Q: What does r2SCAN+rVV10 give for CuMn5Te8 (F-43m, no. 216) (remark: metallic, and in good metals electrons carry most of the heat)?
A: The ratio of bulk modulus to shear modulus is 3.87, the longitudinal speed of sound is 3.48 km s⁻¹, the shear sound velocity is 1.53 km s⁻¹, the mean sound velocity vm is 1.72 km s⁻¹, the Debye characteristic temperature is 172 K and the theoretical minimum κL is 0.41 W/m·K.

Q: What does r2SCAN+rVV10 give for PtAuTe4 (C2/m, no. 12) (remark: metallic, and in good metals electrons carry most of the heat)?
A: The ratio of bulk modulus to shear modulus is 1.84, the longitudinal speed of sound is 3.28 km s⁻¹, the shear sound velocity is 1.84 km s⁻¹, the mean sound velocity vm is 2.05 km s⁻¹, the Debye characteristic temperature is 207 K and the theoretical minimum κL is 0.45 W/m·K.